Computed values

the study of a defect in HSE06 (with r2SCAN+rVV10's lattice and size correction) run on orthorhombic SbAsSe₃ (Pnma), substitutional Si on the Sb site (Si_{Sb}) finished: depth of the defect donor level from the conduction band edge (HSE06 hybrid functional) = 0.11 eV, HSE06 defect acceptor level above the VBM = 0.89 eV, distance of the deepest charge transition level from the closer band edge, calculated with HSE06 = 0.11 eV
a hydrogen-like model (on r2SCAN+rVV10's band mass) run on monoclinic ZnInGeAs₃ (Cm), interstitial Si atom (Siᵢ) (remark: a hydrogen-like estimate) finished: depth of the defect donor level from the conduction band edge (HSE06 hybrid functional) = 0.00 eV, distance of the deepest charge transition level from the closer band edge, calculated with HSE06 = 0.02 eV
the study of a defect in HSE06 (with r2SCAN's lattice and size correction) run on monoclinic ordered Ga₀.₇₅Al₀.₂₅N (Cm), substitutional Co on the Ga site (Co_{Ga}) finished: depth of the defect donor level from the conduction band edge (HSE06 hybrid functional) = 3.52 eV, HSE06 defect acceptor level above the VBM = 1.60 eV, distance of the deepest charge transition level from the closer band edge, calculated with HSE06 = 1.60 eV
the study of a defect in HSE06 (with r2SCAN's lattice and size correction) run on 2H-SiC (P63mc), O on Si's site finished: depth of the defect donor level from the conduction band edge (HSE06 hybrid functional) = 1.86 eV, HSE06 defect acceptor level above the VBM = 1.30 eV, distance of the deepest charge transition level from the closer band edge, calculated with HSE06 = 1.30 eV
a hydrogen-like model (on r2SCAN+rVV10's band mass) run on monoclinic NdSb₃Se₆ (P2₁/m), Nd self-interstitial (Ndᵢ) (remark: a hydrogen-like estimate; 4f levels left out) finished: depth of the defect donor level from the conduction band edge (HSE06 hybrid functional) = 0.00 eV
the study of a defect in HSE06 (with r2SCAN+rVV10's lattice and size correction) run on 2H-MoS₂, interstitial Zn atom (Znᵢ) finished: depth of the defect donor level from the conduction band edge (HSE06 hybrid functional) = 0.52 eV, distance of the deepest charge transition level from the closer band edge, calculated with HSE06 = 0.61 eV
a hydrogen-like model (on r2SCAN's band mass) run on monoclinic ordered BeGeAs₁.₅P₀.₅ (C2), substitutional Ga on the Be site (Ga_{Be}) (remark: a hydrogen-like estimate) finished: depth of the defect donor level from the conduction band edge (HSE06 hybrid functional) = 0.04 eV, distance of the deepest charge transition level from the closer band edge, calculated with HSE06 = 0.04 eV
the study of a defect in HSE06 (with r2SCAN's lattice and size correction) run on wurtzite GaN (P6₃mc), substitutional Cr on the Ga site (Cr_{Ga}) finished: depth of the defect donor level from the conduction band edge (HSE06 hybrid functional) = 1.13 eV, HSE06 defect acceptor level above the VBM = 3.05 eV, distance of the deepest charge transition level from the closer band edge, calculated with HSE06 = 1.13 eV
the study of a defect in HSE06 (with r2SCAN+rVV10's lattice and size correction) run on orthorhombic BiSbSe₃, interstitial S atom (Sᵢ) finished: depth of the defect donor level from the conduction band edge (HSE06 hybrid functional) = 1.00 eV, HSE06 defect acceptor level above the VBM = 1.23 eV, distance of the deepest charge transition level from the closer band edge, calculated with HSE06 = 0.44 eV
the study of a defect in HSE06 (with r2SCAN's lattice and size correction) run on monoclinic CaMo₂O₇ (P2₁), substitutional vanadium on the Mo site finished: depth of the defect donor level from the conduction band edge (HSE06 hybrid functional) = 3.39 eV, HSE06 defect acceptor level above the VBM = 1.89 eV, distance of the deepest charge transition level from the closer band edge, calculated with HSE06 = 1.89 eV
the study of a defect in HSE06 (with r2SCAN's lattice and size correction) run on monoclinic BaMo₃O₁₀ (P2₁/c), substitutional Nb on the Mo site (Nb_{Mo}) finished: depth of the defect donor level from the conduction band edge (HSE06 hybrid functional) = 2.24 eV, HSE06 defect acceptor level above the VBM = 1.65 eV, distance of the deepest charge transition level from the closer band edge, calculated with HSE06 = 1.65 eV
the study of a defect in HSE06 (with r2SCAN's lattice and size correction) run on scheelite SrWO₄ (I4₁/a), substitutional La on the Sr site (La_{Sr}) finished: depth of the defect donor level from the conduction band edge (HSE06 hybrid functional) = 0.96 eV, distance of the deepest charge transition level from the closer band edge, calculated with HSE06 = 0.96 eV
a hydrogen-like model (on r2SCAN+rVV10's band mass) run on tetragonal ordered InSb₀.₅As₀.₅ (P4̄m2), substitutional Si on the In site (Si_{In}) (remark: a hydrogen-like estimate) finished: depth of the defect donor level from the conduction band edge (HSE06 hybrid functional) = 0.00 eV, distance of the deepest charge transition level from the closer band edge, calculated with HSE06 = 0.00 eV
the study of a defect in HSE06 (with r2SCAN+rVV10's lattice and size correction) run on smirnite (Bi₂O₂(TeO₃)), substitutional P on the Te site (P_{Te}) finished: depth of the defect donor level from the conduction band edge (HSE06 hybrid functional) = 0.06 eV, HSE06 defect acceptor level above the VBM = 3.23 eV, distance of the deepest charge transition level from the closer band edge, calculated with HSE06 = 0.06 eV
the study of a defect in HSE06 (with r2SCAN's lattice and size correction) run on ceria (CeO₂) (Fm3̄m), interstitial Na atom (Naᵢ) finished: depth of the defect donor level from the conduction band edge (HSE06 hybrid functional) = 0.44 eV, distance of the deepest charge transition level from the closer band edge, calculated with HSE06 = 0.44 eV
the study of a defect in HSE06 (with r2SCAN's lattice and size correction) run on Sr5W3O14 (Aea2), Ga on Sr's site finished: depth of the defect donor level from the conduction band edge (HSE06 hybrid functional) = 0.77 eV, distance of the deepest charge transition level from the closer band edge, calculated with HSE06 = 0.77 eV
the study of a defect in HSE06 (with r2SCAN's lattice and size correction) run on monoclinic MgZn₂Se₃ (Cc), substitutional Rh on the Mg site (Rh_{Mg}) finished: depth of the defect donor level from the conduction band edge (HSE06 hybrid functional) = 2.36 eV, HSE06 defect acceptor level above the VBM = 2.15 eV, distance of the deepest charge transition level from the closer band edge, calculated with HSE06 = 0.64 eV
the study of a defect in HSE06 (with r2SCAN's lattice and size correction) run on ferroelectric orthorhombic ZrO₂, substitutional Tc on the Zr site (Tc_{Zr}) finished: depth of the defect donor level from the conduction band edge (HSE06 hybrid functional) = 3.49 eV, HSE06 defect acceptor level above the VBM = 3.82 eV, distance of the deepest charge transition level from the closer band edge, calculated with HSE06 = 2.02 eV
the study of a defect in HSE06 (with r2SCAN's lattice and size correction) run on baddeleyite-type HfO₂, substitutional Ta on the Hf site (Ta_{Hf}) finished: depth of the defect donor level from the conduction band edge (HSE06 hybrid functional) = 1.26 eV, HSE06 defect acceptor level above the VBM = 5.07 eV, distance of the deepest charge transition level from the closer band edge, calculated with HSE06 = 1.26 eV
the study of a defect in HSE06 (with r2SCAN's lattice and size correction) run on α-ZnMoO₄, substitutional Mn on the Zn site (Mn_{Zn}) finished: depth of the defect donor level from the conduction band edge (HSE06 hybrid functional) = 3.00 eV, distance of the deepest charge transition level from the closer band edge, calculated with HSE06 = 2.30 eV
the study of a defect in HSE06 (with r2SCAN's lattice and size correction) run on orthorhombic CdBeSe₂ (Pna2₁), substitutional Fe on the Be site (Fe_{Be}) finished: depth of the defect donor level from the conduction band edge (HSE06 hybrid functional) = 2.29 eV, distance of the deepest charge transition level from the closer band edge, calculated with HSE06 = 0.51 eV
a hydrogen-like model (on r2SCAN's band mass) run on tetragonal ordered Cd₀.₅Zn₀.₅SnAs₂ (I4̄), substitutional Sb on the Zn site (Sb_{Zn}) (remark: a hydrogen-like estimate) finished: depth of the defect donor level from the conduction band edge (HSE06 hybrid functional) = 0.00 eV
the study of a defect in HSE06 (in r2SCAN's lattice) run on monoclinic Ca₂Nb₂O₇ (P2₁), substitutional Ag on the Ca site (Ag_{Ca}) finished: depth of the defect donor level from the conduction band edge (HSE06 hybrid functional) = 3.51 eV, HSE06 defect acceptor level above the VBM = 1.76 eV, distance of the deepest charge transition level from the closer band edge, calculated with HSE06 = 1.76 eV
the study of a defect in HSE06 (with r2SCAN's lattice and size correction) run on orthorhombic MgB₇ (Imma), interstitial Fe atom (Feᵢ) finished: depth of the defect donor level from the conduction band edge (HSE06 hybrid functional) = 0.68 eV, distance of the deepest charge transition level from the closer band edge, calculated with HSE06 = 0.76 eV
the study of a defect in HSE06 (with r2SCAN's lattice and size correction) run on orthorhombic ordered Sn₀.₇₅Ge₀.₂₅O₂ (Immm), substitutional Se on the Sn site (Se_{Sn}) finished: depth of the defect donor level from the conduction band edge (HSE06 hybrid functional) = 1.21 eV, distance of the deepest charge transition level from the closer band edge, calculated with HSE06 = 1.21 eV
a hydrogen-like model (on r2SCAN's band mass) run on tetragonal ordered ZnSn₀.₅Ge₀.₅As₂ (I4̄), substitutional Al on the Zn site (Al_{Zn}) (remark: a hydrogen-like estimate) finished: depth of the defect donor level from the conduction band edge (HSE06 hybrid functional) = 0.00 eV, distance of the deepest charge transition level from the closer band edge, calculated with HSE06 = 0.00 eV
the study of a defect in HSE06 (with r2SCAN's lattice and size correction) run on monoclinic Zr₂ON₂ (C2/m), substitutional vanadium on the Zr site finished: depth of the defect donor level from the conduction band edge (HSE06 hybrid functional) = 1.27 eV, HSE06 defect acceptor level above the VBM = 2.11 eV, distance of the deepest charge transition level from the closer band edge, calculated with HSE06 = 1.27 eV
the study of a defect in HSE06 (with r2SCAN's lattice and size correction) run on tetragonal DyNbO₄ (I4₁/a), interstitial Li atom (Liᵢ) (remark: 4f levels left out) finished: depth of the defect donor level from the conduction band edge (HSE06 hybrid functional) = 1.09 eV, distance of the deepest charge transition level from the closer band edge, calculated with HSE06 = 1.09 eV
the study of a defect in HSE06 (with r2SCAN+rVV10's lattice and size correction) run on rhombohedral Sn₂O₃ (R3̄), substitutional N on the Sn site (N_{Sn}) finished: depth of the defect donor level from the conduction band edge (HSE06 hybrid functional) = 2.92 eV
a hydrogen-like model (on r2SCAN's band mass) run on triclinic ordered Ga₁.₅Al₀.₅O₃ (P1̄), substitutional Sn on the Ga site (Sn_{Ga}) (remark: a hydrogen-like estimate) finished: depth of the defect donor level from the conduction band edge (HSE06 hybrid functional) = 0.04 eV, distance of the deepest charge transition level from the closer band edge, calculated with HSE06 = 0.04 eV
the study of a defect in HSE06 (with r2SCAN's lattice and size correction) run on Si2ON2 (Cmc21), As on Si's site finished: depth of the defect donor level from the conduction band edge (HSE06 hybrid functional) = 2.96 eV, HSE06 defect acceptor level above the VBM = 3.63 eV, distance of the deepest charge transition level from the closer band edge, calculated with HSE06 = 2.96 eV
the study of a defect in HSE06 (with r2SCAN's lattice and size correction) run on cubic ordered Mg₀.₇₅Hg₀.₂₅S (P4̄3m), interstitial O atom (Oᵢ) finished: depth of the defect donor level from the conduction band edge (HSE06 hybrid functional) = 2.35 eV, HSE06 defect acceptor level above the VBM = 2.41 eV, distance of the deepest charge transition level from the closer band edge, calculated with HSE06 = 0.67 eV